aqueous cleavage of the In-O bond of In(OH)2(H2O)-OZn(OH)(H2O)2 (a cluster model of an oxide of In, Ga, Zn or Sn, such as IGZO or ITO) by H3PO4, 1 M etchant, 3 more waters treated explicitly, bond from the metal to the incoming group forms first; LC-ωPBE-D3(BJ)/SMD//B3LYP-D4 (remark: this method missed its lab check; includes the metal's uptake of water; the metal may hold too few waters; forms with a further bridge, which can be much lower, were left out); free energy of the pre-reaction complex with respect to the isolated reactants at 25 °C: -51.1 kJ/mol; G(TS1) − G(separated reactants) for In–O formation at 25 °C: -24.4 kJ/mol; free-energy difference at 25 °C (first intermediate, with the bond intact and a non-water entering group attached to the metal, minus separated reactants): -68.6 kJ/mol; ΔG of the second intermediate vs. separated reactants (bond intact, new ligand other than H2O on the metal, 25 °C): -54.9 kJ/mol; ΔG(separated reactants → In-O cleavage TS3) at 25 °C: -47.1 kJ/mol; ΔG_PC relative to isolated reactants (T = 25 °C): -57.2 kJ/mol